Simulation summary

Task: estimate the HSE06 result for a Hf$_{\mathrm{Al}}$-Y$_{\mathrm{Al}}$ pair in wurtzite aluminum nitride (energetically preferred configuration in each charge state) (remark: its two charges lie on unlike sites or axes; not checked against measurements).
Answer: defect level E(+1/0) − E$_{v}$, hydrostatic strain with ΔV/V₀ = -1.5% 4.573 eV, defect level E(+1/0) − E$_{v}$, hydrostatic strain with ΔV/V₀ = +1.5% 4.492 eV, ε(+1/0) − E$_{VBM}$ at -2% biaxial (001) strain 4.636 eV, ε(+1/0) − E$_{VBM}$ at +2% biaxial (001) strain 4.377 eV, (+1/0) charge transition level above the VBM at -1% strain under uniaxial stress along [100], most favorable defect orientation 4.548 eV and (+1/0) charge transition level above the VBM at +1% strain under uniaxial stress along [100], most favorable defect orientation 4.497 eV

Q: What does HSE06 give for a Mg$_{\mathrm{Ga}}$-Si$_{\mathrm{Ga}}$ pair in monoclinic gallium(III) oxide (energetically preferred configuration in each charge state) (remark: the supercell may bias an open shell's anisotropy; not checked against measurements)?
A: The defect level E(+1/0) − E$_{v}$, hydrostatic strain with ΔV/V₀ = -1.5% is 0.470 eV, the defect level E(+1/0) − E$_{v}$, hydrostatic strain with ΔV/V₀ = +1.5% is 0.510 eV, the ε(+1/0) − E$_{VBM}$ at -2% biaxial (001) strain is 0.468 eV, the ε(+1/0) − E$_{VBM}$ at +2% biaxial (001) strain is 0.410 eV, the ε(+1/0) − E$_{VBM}$ under [100] uniaxial stress at -1% strain is 0.492 eV and the ε(+1/0) − E$_{VBM}$ under [100] uniaxial stress at +1% strain is 0.485 eV.

Q: What does HSE06 give for an Y$_{\mathrm{La}}$-O$_{\mathrm{i}}$ pair in A-lanthana (energetically preferred configuration in each charge state) (remark: not checked against measurements)?
A: The defect level E(+2/0) − E$_{v}$, hydrostatic strain with ΔV/V₀ = -1.5% is 1.017 eV, the defect level E(+2/0) − E$_{v}$, hydrostatic strain with ΔV/V₀ = +1.5% is 1.116 eV, the ε(+2/0) − E$_{VBM}$ at +2% biaxial (001) strain is 1.124 eV, the (+2/0) charge transition level above the VBM at -1% strain under uniaxial stress along [100], most favorable defect orientation is 1.013 eV and the (+2/0) charge transition level above the VBM at +1% strain under uniaxial stress along [100], most favorable defect orientation is 1.054 eV.

Q: What does HSE06 give for a Cl$_{\mathrm{C}}$-N$_{\mathrm{C}}$ pair in 4H-silicon carbide (energetically preferred configuration in each charge state) (remark: not checked against measurements)?
A: The defect level E(+2/+1) − E$_{v}$, hydrostatic strain with ΔV/V₀ = -1.5% is 2.259 eV, the defect level E(+2/+1) − E$_{v}$, hydrostatic strain with ΔV/V₀ = +1.5% is 2.222 eV, the ε(+2/+1) − E$_{VBM}$ at -2% biaxial (001) strain is 2.201 eV, the ε(+2/+1) − E$_{VBM}$ at +2% biaxial (001) strain is 2.077 eV, the (+2/+1) charge transition level above the VBM at -1% strain under uniaxial stress along [100], most favorable defect orientation is 2.192 eV and the (+2/+1) charge transition level above the VBM at +1% strain under uniaxial stress along [100], most favorable defect orientation is 2.205 eV.

Q: What does HSE06 give for a C$_{\mathrm{O}}$-Zn$_{\mathrm{Al}}$ pair in alpha-aluminum oxide [R-3c, No. 167] (energetically preferred configuration in each charge state) (remark: the supercell may bias an open shell's anisotropy; its two charges lie on unlike sites or axes; not checked against measurements)?
A: The defect level E(+1/-1) − E$_{v}$, hydrostatic strain with ΔV/V₀ = -1.5% is 3.414 eV, the defect level E(+1/-1) − E$_{v}$, hydrostatic strain with ΔV/V₀ = +1.5% is 3.372 eV, the ε(+1/-1) − E$_{VBM}$ at -2% biaxial (001) strain is 3.273 eV, the ε(+1/-1) − E$_{VBM}$ at +2% biaxial (001) strain is 3.293 eV, the (+1/-1) charge transition level above the VBM at -1% strain under uniaxial stress along [100], most favorable defect orientation is 3.394 eV and the (+1/-1) charge transition level above the VBM at +1% strain under uniaxial stress along [100], most favorable defect orientation is 3.410 eV.

Q: What does HSE06 give for a Ga$_{\mathrm{In}}$-N$_{\mathrm{O}}$ pair in bixbyite indium(III) oxide (energetically preferred configuration in each charge state) (remark: the supercell may bias an open shell's anisotropy; its two charges lie on unlike sites or axes; not checked against measurements)?
A: The defect level E(0/-1) − E$_{v}$, hydrostatic strain with ΔV/V₀ = -1.5% is 2.066 eV, the defect level E(0/-1) − E$_{v}$, hydrostatic strain with ΔV/V₀ = +1.5% is 2.036 eV, the (0/-1) transition level above the valence band maximum under -2% biaxial (001) in-plane strain, for the lowest-energy orientation is 2.108 eV, the (0/-1) transition level above the valence band maximum under +2% biaxial (001) in-plane strain, for the lowest-energy orientation is 2.063 eV, the (0/-1) charge transition level above the VBM at -1% strain under uniaxial stress along [110], most favorable defect orientation is 2.053 eV and the (0/-1) charge transition level above the VBM at +1% strain under uniaxial stress along [110], most favorable defect orientation is 2.063 eV.

Q: What does HSE06 give for Sc on Mg's site next to Ti on Mg's site in MgO [Fm-3m] (in its lowest form at each charge) (remark: the supercell may bias an open shell's anisotropy; not checked against measurements)?
A: The defect level E(+1/0) − E$_{v}$, hydrostatic strain with ΔV/V₀ = -1.5% is 5.692 eV, the defect level E(+1/0) − E$_{v}$, hydrostatic strain with ΔV/V₀ = +1.5% is 5.656 eV, the (+1/0) transition level above the valence band maximum under -2% biaxial (001) in-plane strain, for the lowest-energy orientation is 5.633 eV, the (+1/0) transition level above the valence band maximum under +2% biaxial (001) in-plane strain, for the lowest-energy orientation is 5.620 eV, the (+1/0) charge transition level above the VBM at -1% strain under uniaxial stress along [110], most favorable defect orientation is 5.629 eV and the (+1/0) charge transition level above the VBM at +1% strain under uniaxial stress along [110], most favorable defect orientation is 5.613 eV.

Q: What does HSE06 give for a Ga$_{\mathrm{P}}$ center in cubic indium(III) phosphide [F-43m, No. 216] (energetically preferred configuration in each charge state) (remark: the same atoms are lower as another defect; the spin is unsure)?
A: The defect level E(+1/0) − E$_{v}$, hydrostatic strain with ΔV/V₀ = -1.5% is 0.497 eV, the defect level E(+1/0) − E$_{v}$, hydrostatic strain with ΔV/V₀ = +1.5% is 0.531 eV, the (+1/0) transition level above the valence band maximum under -2% biaxial (001) in-plane strain, for the lowest-energy orientation is 0.298 eV, the (+1/0) transition level above the valence band maximum under +2% biaxial (001) in-plane strain, for the lowest-energy orientation is 0.368 eV, the (+1/0) charge transition level above the VBM at -1% strain under uniaxial stress along [110], most favorable defect orientation is 0.442 eV and the (+1/0) charge transition level above the VBM at +1% strain under uniaxial stress along [110], most favorable defect orientation is 0.451 eV.

Task: estimate the HSE06 result for a C$_{\mathrm{Si}}$-Zn$_{\mathrm{Si}}$ pair in diamond cubic silicon (energetically preferred configuration in each charge state) (remark: the spin is unsure).
Answer: defect level E(0/-1) − E$_{v}$, hydrostatic strain with ΔV/V₀ = -1.5% 0.339 eV, defect level E(0/-1) − E$_{v}$, hydrostatic strain with ΔV/V₀ = +1.5% 0.361 eV, (0/-1) transition level above the valence band maximum under -2% biaxial (001) in-plane strain, for the lowest-energy orientation 0.153 eV, (0/-1) transition level above the valence band maximum under +2% biaxial (001) in-plane strain, for the lowest-energy orientation 0.136 eV, (0/-1) charge transition level above the VBM at -1% strain under uniaxial stress along [110], most favorable defect orientation 0.242 eV and (0/-1) charge transition level above the VBM at +1% strain under uniaxial stress along [110], most favorable defect orientation 0.329 eV

Task: estimate the HSE06 result for a Ga$_{\mathrm{Ge}}$-N$_{\mathrm{Ge}}$ pair in diamond-cubic germanium (energetically preferred configuration in each charge state).
Answer: defect level E(-1/-2) − E$_{v}$, hydrostatic strain with ΔV/V₀ = -1.5% 0.726 eV, defect level E(-1/-2) − E$_{v}$, hydrostatic strain with ΔV/V₀ = +1.5% 0.661 eV, (-1/-2) transition level above the valence band maximum under -2% biaxial (001) in-plane strain, for the lowest-energy orientation 0.576 eV, (-1/-2) transition level above the valence band maximum under +2% biaxial (001) in-plane strain, for the lowest-energy orientation 0.426 eV, (-1/-2) charge transition level above the VBM at -1% strain under uniaxial stress along [110], most favorable defect orientation 0.579 eV and (-1/-2) charge transition level above the VBM at +1% strain under uniaxial stress along [110], most favorable defect orientation 0.572 eV

Q: What does HSE06 give for a Hf$_{\mathrm{Ge}}$-N$_{\mathrm{O}}$ pair in quartz-type germania (energetically preferred configuration in each charge state) (remark: the pair may not be bound; the supercell may bias an open shell's anisotropy; its two charges lie on unlike sites or axes; not checked against measurements)?
A: The defect level E(0/-1) − E$_{v}$, hydrostatic strain with ΔV/V₀ = -1.5% is 3.626 eV, the defect level E(0/-1) − E$_{v}$, hydrostatic strain with ΔV/V₀ = +1.5% is 3.619 eV, the ε(0/-1) − E$_{VBM}$ at -2% biaxial (001) strain is 3.604 eV, the ε(0/-1) − E$_{VBM}$ at +2% biaxial (001) strain is 3.607 eV, the (0/-1) charge transition level above the VBM at -1% strain under uniaxial stress along [100], most favorable defect orientation is 3.623 eV and the (0/-1) charge transition level above the VBM at +1% strain under uniaxial stress along [100], most favorable defect orientation is 3.616 eV.

Task: estimate the HSE06 result for Si on Hf's site next to a vacancy of O in HfSiO4 [I41/amd] (in its lowest form at each charge) (remark: the supercell may bias an open shell's anisotropy; not checked against measurements).
Answer: defect level E(0/-1) − E$_{v}$, hydrostatic strain with ΔV/V₀ = -1.5% 4.983 eV, defect level E(0/-1) − E$_{v}$, hydrostatic strain with ΔV/V₀ = +1.5% 4.647 eV, (0/-1) charge transition level above the VBM at -1% strain under uniaxial stress along [100], most favorable defect orientation 4.977 eV and (0/-1) charge transition level above the VBM at +1% strain under uniaxial stress along [100], most favorable defect orientation 4.751 eV